DFT results

formula & space group & theory & long-wavelength index of refraction & high-frequency dielectric constant ε$_∞$ & 589 nm refractive index & Δn (long-wavelength limit) & 589 nm birefringence & photon energy hν at the 1 per micron onset of direct absorption [eV] \\
\hline
monoclinic Br1 H1 O1 Tl2 & P2$_1$/m & r2SCAN+rVV10 shifted to the HSE06 gap & 2.34 & 5.50 & 2.53 & 0.101 & 0.142 & 2.73 \\